Calculated properties

Formula  Symmetry  Case  Theory  Remark  Result
amorphous indium-gallium oxide (2:1 In:Ga)  -  Ga atom (bonded to 5 O; 3.72 Å from the defect) at an O vacancy with one H 2.8 Å away (charge -1; as H on metal; the missing O was bonded to 2 In and 2 Ga; the metals nearest to the vacant site are In at 1.8 Å, Ga at 1.9 Å, In at 2.2 Å, Ga at 2.5 Å and Ga at 3.6 Å)  DFT (r2SCAN)  such values missed their lab check; a learned potential made the glass; metals trap two of the electrons, and in HSE06 such forms are almost never as stable as charge +1; includes a lasting rearrangement of the glass  ⁷¹Ga quadrupole coupling constant (C_Q) -5.6 MHz; quadrupole asymmetry parameter η 0.49
intermetallic Pt2Al3  P-3m1  O interstitial defect paired with a vacant Al site (O_i–Va_Al), Al(1a) vacancy  DFT (PBEsol)  not checked against measurements; a lower pair with a displaced host atom isn't counted; only metastable, as the same atoms are lower as a pair  relative formation energy of O (most stable site = 0) under extreme Pt-rich conditions, at which a native defect forms at no energy cost 1.43 eV; relative formation energy of O (most stable site = 0) under extreme Al-rich conditions, at which a native defect forms at no energy cost 4.57 eV; E_f − E_f,min for O sites at mid-range chemical potentials 2.69 eV
silicon-I  -  substitutional In dopant paired with a substitutional Te dopant (In_Si–Te_Si), charge 0, spin 1/2, about C3v symmetry, nucleus: Si with 3 Si at 2.33 to 2.34 Å and 1 Te at 2.61 Å, with the most spin, mean of 3 alike  hybrid DFT (HSE06)  the cell is far too small for this state  ∫(ρ↑ − ρ↓) dV over the atom's Voronoi cell 0.083 electrons; s-projected spin magnetization within the atom's PAW sphere 0.002 electrons; net p-electron spin within the atom's projector augmented-wave sphere 0.026 electrons; d contribution to the site's PAW-sphere spin magnetisation 0.001 electrons
alpha-gallium(III) nitride  -  Zn on the Ga site paired with a vacant N site (Zn_Ga–Va_N), charge 0, atom: N with 3 Ga at 1.91 to 1.94 Å and 1 Zn at 1.97 Å, 2.0 Å from the defect  PBEsol ΔSCF on r²SCAN geometries  such values missed their lab check  N 1s core-level shift (CLS) referenced to the ideal bulk crystal -0.32 eV
an NbOI2-type monolayer of NbOCl2  -  at +4% strain along the halogen-bridged axis with the other axis held, relaxed from a polar start  DFT (r2SCAN)  not checked against measurements  E_VBM − E_vac (top side) -6.146 eV; E_CBM w.r.t. the vacuum above the top surface -5.174 eV
a free-standing (0001) film of 6 cation layers cut from hexagonal (P-3m1) La2O3  -  indexed on a 3.9 × 3.9 × 6.1 Å cell, 2×2 cell, bare, doped with 1 Si for La and 1 N for O per 53 Å² cell, dopants in the outermost cation layer  r²SCAN+rVV10  not checked against measurements; includes a lasting rearrangement of the host; the k-mesh can miss a band edge  ionization energy (IE) on the side nearer the dopant atoms 3.99 eV; energy from the valence band maximum to the vacuum level at the far face 4.45 eV; electron affinity χ on the dopant side 1.32 eV; far-side electron affinity 1.78 eV; calculated bandgap energy (counting any surface states) 2.67 eV
InAl3P4  P-43m  Zn on Al's site, an ordered alloy, with the pure elements as reservoirs  rev-vdW-DF2 with HSE06 band edges  not checked against measurements  formation energy ΔEf with the Fermi level at the center of the bandgap 1.01 eV; equilibrium charge state for a mid-gap Fermi level -1 e
monoclinic hafnia  -  Ba on the Hf site paired with a F interstitial defect (Ba_Hf–F_i), charge 0, spin 1/2, about C1 symmetry, nucleus: Hf with 7 O at 2.05 to 2.19 Å, 2.08 Å from the atom with the most spin  hybrid DFT (HSE06)  a lower, rearranged state exists; the isotropic part lacks core polarization  isotropic component of the ¹⁷⁷Hf hyperfine tensor -25.1 MHz; ¹⁷⁷Hf dipolar HFC A_dip (A∥ = A_iso + 2A_dip) 0.63 MHz
Ba:HfO2 in the non-polar Pbcn phase, with Ba on 6.25% of cation sites and compensating V_O on 3.12% of O sites  -  in-plane lattice fixed to the polar phase's (111) plane at +2% biaxial strain, most stable orientation of this phase, one Hf30Ba2O62 special quasirandom structure  HSE06 on r²SCAN+rVV10 geometries  not checked against measurements  highest occupied energy level vs. that of the ferroelectric Pca2_1 film, aligned on the anions -0.20 eV; E_CBM − E_CBM(polar Pca21 film), aligned at the anions 0.16 eV
molybdenite (molybdenum disulphide)  P63/mmc  Cl on the S site (Cl_S), total magnetic moment 0 μB for q = +1 and 1 μB for q = 0  DD-r²SCAN  -  mass-weighted structural difference ΔQ = (Σ mi ΔR_i²)^½ between charge states +1 and 0 1.75 amu^½ Å; largest atomic displacement between the +1 and 0 charge states 0.17 Å
wurtzite AlN with Mg on 16.7% of the cation sites and Hf on 16.7% of the cation sites  -  (0001) film at +3% biaxial strain, one quasi-random Al32Mg8Hf8N48 cell, lowest unconstrained path found for polarization reversal in 48 formula units  HSE06 on r²SCAN+rVV10 geometries  -  calculated bandgap energy (at the transition state) 2.89 eV
reaction of Si(SiH3)2(OH)-H with H3O⁺ in water that cleaves the Si-H bond by acid hydrolysis (cluster model of silicon)  -  extra explicit H2O: 3, etchant: 1 mol/L, pathway: direct, no adduct  LC-ωPBE-D3(BJ)/SMD//B3LYP-D4  this method missed its lab check; the change with temperature is unreliable; probably too high, as the hydronium must stay beside the bond  log10 k (Eyring, per bond, k in s⁻¹, 80 °C, 1 M etchant) -6.0; log10 k (Eyring, per bond, k in s⁻¹, 160 °C, 1 M etchant) -4.2
amorphous Ga-Zn oxide (Ga:Zn = 2:1)  -  O atom (neighbours Ga at 1.83 Å (which has 4 O), Ga at 1.87 Å (5 O), Zn at 1.95 Å (4 O)), defect-free, quenched sample 1, 1 eV broadening, energy scale calibrated to ZnO's measured peak  r²SCAN with half a core hole  not checked against measurements; a learned potential made the glass  cross section at the 1st of 2 maxima in the O K-edge NEXAFS spectrum 1.45 Mb; O K-edge XAS peak cross-section (peak 2 of 2) 0.79 Mb
cobalt (Co)  P63/mmc  decohesion at a (0001) layer of iridium atoms substituting for cobalt, Ir coverage 4.78 atoms nm⁻² or 1 per 4 primitive 1×1 cells, no net cell charge, cleavage through a 1.98 Å interlayer gap  r²SCAN on rescaled PBEsol geometries  not checked against measurements  change in work of separation per Ir solute atom vs. the undoped crystal, without surface relaxation -0.22 eV; maximum traction under rigid separation (estimated at the PBEsol peak-traction opening) 33.4 GPa; relative change in peak traction with respect to the pure crystal, estimated at the PBEsol peak opening -3.7 %
thermal ALD of Cu on Cu(111) from [Cu(Me-amd)]2, then O2, then NH3  -  doses: 10 Pa for 2 s then 100 Pa for 10 s then 100 Pa for 10 s, with 5 s purges, Me-amd: N,N'-dimethylacetamidinate  a mean-field microkinetic model on optB88-vdW//rev-vdW-DF2 (worse than guessing on published processes)  this model missed its lab check; the precursor already loosens a ligand as it lands; the model has no sink for the precursor's carbon, so any that stays limits growth; saturation is unsure, as dense layers rebuild the surface  lower bound of the atomic layer deposition temperature window, scanned over 50–400 °C 150 °C
cubic yttria  -  Ca on the Y site paired with Si on the Y site (Ca_Y–Si_Y), charge -1, spin 1/2, on the Y site with 6 O at a mean 2.28 Å and the Y site with 6 O at a mean 2.28 Å, about C1 symmetry, nucleus: O with 4 Y at 2.23 to 2.30 Å, 4.25 Å from the atom with the most spin  PBEsol on HSE06 geometries  this charge is never the stable one  ¹⁷O isotropic hyperfine coupling constant -15.9 MHz; ¹⁷O dipolar hyperfine coupling T (A∥ = a_iso + 2T) -3.10 MHz; quadrupolar coupling constant χ of oxygen-17 -0.99 MHz; ∫(ρ↑ − ρ↓) dV over the atom's Voronoi cell 0.061 electrons